Simulation summary

With DD-RSH-CAM, we obtain for a K-for-Zn substitution in cubic zinc selenide (remark: a charge may not be stable; this method missed its lab check) a transition level ε(+1/0) measured from the VBM of 0.76 eV, a transition level ε(+1/0) measured down from the CBM of 2.32 eV, a transition level ε(0/-1) measured from the VBM of 0.94 eV and a transition level ε(0/-1) measured down from the CBM of 2.14 eV. With ωB97X-D3(BJ), we obtain for the abstraction SiH(CH3)3(g) + Cl(g) → Si(CH3)3(g) + HCl(g) a R_Si–H (reacting bond in reactant 1) of 1.49 Å, a Mayer bond order of the first reactant's reacting silicon–hydrogen bond of 0.94 and a Si Hirshfeld charge (first reactant) of 0.36 e. Calculations on an O atom (bonded to 3 Ga; 3.34 Å from the defect) at interstitial H (charge -1; as a hydroxyl; nearest metals Ga at 2.5 Å, Ga at 2.5 Å, Ga at 2.8 Å, Ga at 2.9 Å and Ga at 3.1 Å) in amorphous Ga2O3 with HSE06 on r2SCAN geometries (remark: such values missed their lab check; a learned potential made the glass; metals trap two of the electrons) yield a ¹⁷O quadrupolar coupling constant C_Q of 5.77 MHz. Calculations on a surface O atom (bonded to Zn and Ga, and to Hf of the adsorbate; 0.5 Å below the adsorbate-free surface's top heavy atom) beside reacted Hf(NEtMe)4 (turned into C12H33HfN4 (with H from the slab, on Ga and O)) on amorphous InGaZnO4 surface at a coverage of 6.9 OH per nm² (adsorbate coverage of 0.43 per nm²) with r2SCAN ΔSCF on r2SCAN+rVV10 geometries (remark: its lab check passed, but had no case like this; one small patch, and a learned potential made the glass; the surface is metastable, as it has a lower form; other products may be lower) yield an O 1s core ionization energy (relative to the vacuum level of the surface with no adsorbate, calibrated using one experimental peak) of 534.40 eV, an oxygen 1s core-electron binding energy shift (ΔCEBE) from the same level in the substrate of -0.15 eV, an initial-state contribution to the O 1s core-level shift relative to the substrate peak of -0.44 eV and a final-state term of ΔE_B(O 1s) relative to the substrate peak of 0.29 eV. With r2SCAN with half a core hole, we obtain for an O atom (neighbours Ga at 1.87 Å (which has 4 O), Zn at 2.01 Å (4 O), Zn at 2.06 Å (4 O), In at 2.15 Å (5 O)) in amorphous In-Ga-Zn-O (In:Ga:Zn = 1:3:6) (sample 8, generated by quenching, no defect introduced, smeared by 1 eV, energy axis anchored to the peak position measured for ZnO) (remark: not checked against measurements; a learned potential made the glass) an O K-edge XANES peak height (absolute cross section, peak 1 of 3) of 1.41 Mb, a σ_peak (O K-edge, 2nd of 3 peaks) of 0.90 Mb and a peak absorption cross section σ_peak at the oxygen K edge (3rd peak out of 3) of 0.50 Mb. Calculations on S diffusion along the Σ13 (431)[-111] symmetric tilt grain boundary in fcc Cu with PBEsol (remark: the same calculation in r2SCAN missed its lab check; may depend on the cell's width) yield a total activation energy for diffusion along [-111] of 1.31 eV, a minimum activation energy over directions, referenced to bulk diffusion of -0.30 eV and an activation enthalpy of s·δ·D_gb relative to volume diffusion, lowest-energy direction of -1.31 eV. Calculations on 4H-SiC (P63mc) with Cd on 1.56% of the C sites (7.6×10²⁰ cm⁻³) (periodic array of neutral dopants, site beside 4 Si (hexagonal), at the undoped r2SCAN lattice, site symmetry 3m) with r2SCAN (remark: not checked against measurements) yield a mean Δa/a_0 (free cell) of 0.515 %, a lattice strain parallel to c on releasing the cell constraint of 0.695 %, a linear strain transverse to c on releasing the cell constraint of 0.425 %, a dopant-induced linear strain normalized to dopant density of 6.81 Å^3 and a theoretical band gap change due to dopant-induced lattice strain alone of -0.013 eV. With r2SCAN, we obtain for an extra Mo atom in amorphous Ta3N5 (charge +5, mean over cells' lowest sites) (remark: this method missed its lab check; a learned potential made the glass) a nearest-neighbor distance of Mo of 1.84 Å. Calculations on Ti on In's site next to interstitial O in bixbyite In2O3 (Ia-3) (charge +2, C1 symmetry) with HSE06 at r2SCAN's lattice (remark: further local modes may be missing) yield an O-O bond distance at the defect site of 1.298 Å. Calculations on C interstitial defect in the vicinity of the nitrided SiO2/4H-SiC{0001} polar-face interface (0.6 Å into the amorphous SiO2 from interface 2, the C face, (000-1), of 4H-SiC against nitrided SiO2, bonded to 1 C + 1 O at charge +2, bonded to 1 C + 1 O + 1 Si at charge -2) with HISS (remark: one site in one model; shallow levels aren't counted; includes a wider rearrangement of the stack; the defect moves or rebonds away from this site) yield a most stable defect charge state at the valence-band edge of 4H-SiC of 2 e and a stable charge state at the CBM of 4H-SiC of -1 e. Calculations on Na_Ga in zinc-blende gallium arsenide (F-43m, #216) (total spin moment of 1 μB in the -1 charge state and 0 μB in the -2 charge state) with HSE06 (remark: such values missed their lab check) yield an effective vibrational quantum ħΩ at charge -1 along the generalized coordinate Q between charge states -1 and -2 of 10 meV, a reorganisation energy λ for q = -2, starting at the q = -1 equilibrium geometry of 0.25 eV, a S_HR in charge state -2, from the geometry of charge state -1 of 24, an effective vibrational quantum ħΩ at charge -2 along the generalized coordinate Q between charge states -1 and -2 of 10 meV and a FWHM at 0 K of the luminescence from electron capture by a centre of charge -1 of 0.10 eV. With r2SCAN on HSE06 geometries, we obtain for La_Hf in zircon-type hafnium silicate (charge 0, spin 1/2, about C1 symmetry, nucleus: O with 1 Si at 1.66 Å and 2 Hf at 2.18 to 2.29 Å, 2.25 Å from the atom with the most spin) (remark: the defect's images may have set the spin's place; in a test radical the isotropic part was over 25% off the all-electron value) an isotropic hyperfine interaction with the oxygen-17 nucleus of -63.3 MHz and an electron–nuclear dipolar coupling constant T for ¹⁷O (A∥ = A_iso + 2T) of -53.3 MHz. With PBEsol on HSE06 geometries, we obtain for the Ba_Hf–Cu_i complex in baddeleyite-type hafnium oxide (charge 0, spin 1/2, about C1 symmetry, nucleus: Cu with 4 O at 1.90 to 1.93 Å and 2 Hf at 2.55 to 2.56 Å, part of the defect and with the most spin) (remark: transition-metal guests' couplings missed their lab check; much of the isotropic part may be the PAW potential's error; the orbital term is left out, and may be large) a ⁶³Cu isotropic hyperfine constant of -240 MHz. Calculations on the reaction Ni(EtCp)2* → Ni(EtCp)* + (EtCp)* on Al/Ni-terminated NiAl(110) precovered with 7.3 CH3 per nm² (1.64 nm² cell) with r2SCAN+rVV10//rev-vdW-DF2 (remark: the same calculation in rev-vdW-DF2 missed its lab check on clean surfaces' barriers; the barrier may be too high, as the path starts above the reactants' lowest state; a lower path, on which other bonds change too, may exist; the clean surface's value is doubtful) yield a change in transition-state energy from the clean surface, with both energies relative to the gas of 1.97 eV. Calculations on the Ga_Si–Sn_Si complex in low quartz (silica) (charge 0, spin 1/2, about C1 symmetry, nucleus: Si with 4 O at 1.60 to 1.62 Å, 4.68 Å from the atom with the most spin) with PBEsol on HSE06 geometries (remark: the isotropic part lacks core polarization) yield a ²⁹Si Fermi contact term of 0.77 MHz and an axial spin-dipolar term b of the ²⁹Si A-tensor (A∥ = a_iso + 2b) of -0.09 MHz. Calculations on gaseous WF5(OSiMe3) (name: pentafluoro(trimethylsiloxo)tungsten) with G0W0@ωB97X-D3(BJ)//ωB97X-D3(BJ) (remark: not checked against measurements) yield a binding energy of occupied level 1, counted from the highest, with levels of like energy grouped of 11.7 eV, a binding energy of occupied level 2, counted from the highest, with levels of like energy grouped of 13.6 eV, a binding energy of occupied level 3, counted from the highest, with levels of like energy grouped of 14.1 eV, a binding energy of occupied level 4, counted from the highest, with levels of like energy grouped of 14.3 eV, a binding energy of occupied level 5, counted from the highest, with levels of like energy grouped of 14.5 eV and a binding energy of occupied level 6, counted from the highest, with levels of like energy grouped of 14.5 eV.